DFT results

Calculations on LiAg2AlF6 (Fm-3m, #225) with HSE06 yield a calculated energy band gap of 4.35 eV.
With r2SCAN, we obtain for Yb2InGe2 (P4/mbm) a shear modulus G of 41 GPa and a Young's modulus (Y) of 100 GPa.
With HSE06, we obtain for Li2HgSnTe4 (I-4, #82) a calculated energy band gap of 1.78 eV.
With optB86b-vdW, we obtain for LuOBr (P4/nmm, #129) a heat of formation of -2.97 eV/atom.
Calculations on AgCuS (Cmcm, #63) with HSE06 yield a heat of formation of -0.23 eV/atom.
Calculations on LuCoC (P42/mmc, #131) with r2SCAN+rVV10, for the best-conducting or the mean polarisation yield a lowest plasmon energy ħω_p (highest-conductivity or averaged polarization) of 17.58 eV.
With PBEsol, we obtain for TiMoB4 (P6/mmm, #191) a bulk resistivity at room temperature of 14.9 μΩ-cm.
Calculations on NbPdZn2 (Fm-3m, #225) (compare: mixture) with RPBE against the same mixture yield an energy above the competing-phase mixture (RPBE) of 233 meV per atom.
Calculations on ordered TlI1.5Br0.5 (P4/mmm, #123) with r2SCAN+rVV10 yield a heat of formation of -0.54 eV/atom.
Calculations on SnTaSe2 (P-6m2) with r2SCAN yield a heat of formation of -0.68 eV/atom.
Calculations on SrPb2O3 (P213) with r2SCAN yield a CBM effective mass of 0.61 m0.
Calculations on KIBrCl (C2/m) with r2SCAN+rVV10 yield a volumetric mass density of 3.31 g/cc, an E_compound − E_competing phases of 34 meV per atom and a cohesive energy Ec of 2.44 eV/atom.
With r2SCAN+rVV10, we obtain for BaMgHg2 (P4/mmm, #123) a spectral width of the hyperbolic region of 0.00 eV, a chroma in the L*a*b* color space of 18, a lightness L* of 88, an a* (redness/greenness) of -1, a colour coordinate b* of 18 and a plasma energy (minimum over polarisation directions) of 4.19 eV.
Calculations on CaY2SbPo2 (P-3m1, #164) with r2SCAN yield a bulk resistivity at room temperature of 32.4 μΩ-cm.
With r2SCAN, for the best-conducting or the mean polarisation, we obtain for AgIBr (Cm, #8) (wavelength: 700, thickness: 10) a lowest plasmon energy ħω_p (highest-conductivity or averaged polarization) of 3.07 eV and an interband onset energy (interband ε₂ = 1, best-conducting or average polarisation) of 0.72 eV.
With r2SCAN, we obtain for YBeBO4 (I-4, #82) a volume per atom of 9.6 A^3/atom.